Task: estimate the HSE06 result for the complex formed by an O interstitial and S substituting for C (O_i–S_C) in 4H-SiC (P6_3mc) (in its lowest form at each charge) (remark: not checked against measurements).
Answer: relaxation volume ΔV_rel of the 0 charge state 17.7 Å3, dE_f/dε for biaxial strain in the (001) plane, tension positive, q = 0 -473 meV/%, strain sensitivity of the defect formation energy under [100] uniaxial tensile stress, signed minimum over orientations (q = 0) -201 meV/% and dE_f/dε for uniaxial stress ∥ [100] (ε > 0 in tension, q = 0, max. over orientations) -160 meV/%

Q: What does HSE06 give for the complex formed by a Li interstitial and Zr substituting for Si (Li_i–Zr_Si) in low quartz (SiO2) (in its lowest form at each charge) (remark: not checked against measurements)?
A: The relaxation volume in charge state +1 with the Fermi level at the valence band maximum is 22.1 Å3, the relaxation volume of the defect with charge +1, electron chemical potential at the CBM is 39.0 Å3, the ∂E^f/∂ε_biax, (001) plane, tensile ε > 0, q = +1, E_F = VBM is -100 meV/%, the strain sensitivity of the defect formation energy under [100] uniaxial tensile stress, signed minimum over orientations (q = +1, Fermi level at VBM) is -81 meV/% and the max. dE_f/dε over orientations (uniaxial stress ∥ [100], tensile ε > 0, q = +1, E_F = E_VBM) is 16 meV/%.

Q: What does HSE06 give for the complex formed by W substituting for Hf and S substituting for O (WHf–SO) in monoclinic HfO2 (in its lowest form at each charge) (remark: not checked against measurements)?
A: The relaxation volume in charge state +1 with the Fermi level at the valence band maximum is 9.7 Å3 and the relaxation volume of the defect with charge +1, electron chemical potential at the CBM is 9.7 Å3.

Q: What does r²SCAN give for interstitial He in theta-Al2O3 (C2/m) (in the lowest form on its migration path) (remark: not checked against measurements)?
A: The relaxation volume ΔV_rel of the 0 charge state is 4.4 Å3.